First-principles data

formula	method	remark	first-neighbor distance to Cu at the foot of the step [angstrom]	q_Bader at the step foot [e]	absolute Hirshfeld spin magnetic moment at the base of the step [μB]
isolated Pt(ads) at step B (triangular microfacet) of Cu(111)	r²SCAN+rVV10	the adatom is metastable, as it's lower once it enters or rearranges the surface	2.46	-0.57	0.00